Bi2 Sb4 Se8 Te1, isolated sheet | HSE06 hybrid DFT (remark: doubtful: it includes the strain energy of another functional's geometry) | enthalpy of mixing from the two-dimensional end members Bi2Sb4Te9 and Bi2Sb4Se9 of the same structure type: 12.10 meV atom⁻¹